{"compound": "CoAl₄", "space_group": "No. 139", "system": "neutral Al-on-Co antisite defect, cobalt-rich, 25 atoms/cell", "method": "HSE06", "remark": "doubtful: it includes the strain energy of another functional's geometry", "formation energy [eV]": 1.71}
{"compound": "SnSi₇C₂", "space_group": "No. 8", "system": "neutral Si monovacancy (site 6 of 7), supercell size: 30 atoms, reference: pure elements", "method": "HSE06", "remark": "doubtful: it includes the strain energy of another functional's geometry", "formation energy [eV]": 2.90}
{"compound": "TlAsSe₃", "space_group": "No. 4", "system": "neutral Se monovacancy (site 2 of 3), supercell size: 40 atoms, reference: pure elements", "method": "r2SCAN+SOC", "remark": "doubtful: it includes the strain energy of another functional's geometry", "formation energy [eV]": 0.42}
{"compound": "VTaC2", "space_group": "P3", "system": "neutral V vacancy (6-fold site), 36-atom cell, from the pure elements", "method": "HSE06", "remark": "doubtful: it includes the strain energy of another functional's geometry", "formation energy [eV]": 5.88}
{"compound": "Sc₃Ni₄Ge₄", "space_group": "No. 71", "system": "neutral Ni-on-Ge antisite defect (9-fold site), supercell size: 33 atoms, reference: pure elements", "method": "mBEEF", "remark": "doubtful: it includes the strain energy of another functional's geometry", "formation energy [eV]": 1.49}
{"compound": "Al₃N₂P", "space_group": "No. 8", "system": "neutral P monovacancy (site 1 of 2), supercell size: 36 atoms, reference: pure elements", "method": "r²SCAN", "formation energy [eV]": 2.00}
{"compound": "LaNiO₆At", "space_group": "No. 149", "system": "neutral H in an interstitial position, supercell size: 27 atoms, reference: pure elements", "method": "r²SCAN", "formation energy [eV]": 2.28}
{"compound": "CuAl₇", "space_group": "No. 1", "system": "neutral C in an interstitial position, copper-rich, 32 atoms/cell", "method": "GGA-PBEsol", "formation energy [eV]": 1.24}
{"compound": "Ti₂Sn₂SSe₇", "space_group": "No. 156", "system": "neutral Sn monovacancy (site 1 of 2), supercell size: 36 atoms, reference: pure elements", "method": "vdW-DF-C09", "remark": "doubtful: it includes the strain energy of another functional's geometry", "formation energy [eV]": 3.86}
{"compound": "CaYPt₂", "space_group": "No. 123", "system": "neutral Ca-on-Y antisite defect, supercell size: 32 atoms, reference: pure elements", "method": "r²SCAN", "formation energy [eV]": 0.78}
{"compound": "Sr₂ZnAsBi", "space_group": "No. 36", "system": "neutral Sr monovacancy (10-fold site), supercell size: 30 atoms, reference: pure elements", "method": "PET-OMAD-S (machine-learned potential)", "formation energy [eV]": 3.43}
{"compound": "Si₇C₅", "space_group": "No. 6", "system": "neutral C monovacancy (site 1 of 5), silicon-rich, 48 atoms/cell", "method": "HSE06", "remark": "doubtful: it includes the strain energy of another functional's geometry", "formation energy [eV]": 2.15}
{"compound": "Sn₂Ge₃SiN₈", "space_group": "No. 160", "system": "neutral H in an interstitial position, supercell size: 28 atoms, reference: pure elements", "method": "AM05", "remark": "doubtful: it includes the strain energy of another functional's geometry", "formation energy [eV]": 1.35}
{"compound": "Nb2W2MoC5", "space_group": "P3m1", "system": "neutral W vacancy (site 1 of 2), 40-atom cell, from the pure elements", "method": "PET-MAD-S 1.6 (machine-learned potential)", "formation energy [eV]": 5.70}
{"compound": "Ir₂Rh₃", "space_group": "No. 2", "system": "neutral Rh monovacancy (site 3 of 3), rhodium-rich, 30 atoms/cell", "method": "PET-OMat-S (machine-learned potential)", "formation energy [eV]": 1.79}
{"compound": "MgLa₂YO", "space_group": "No. 123", "system": "neutral Y-on-La antisite defect, supercell size: 30 atoms, reference: pure elements", "method": "r²SCAN", "formation energy [eV]": 0.03}